Simulation summary

With DFT (r2SCAN), we obtain for lithium chromium oxide (Li2CrO2) (space group Immm) a ρ_calc of 3.26 g/cm3, a ΔE vs. competing phases of 61 meV per atom and an atomization energy per atom of 4.49 eV per atom.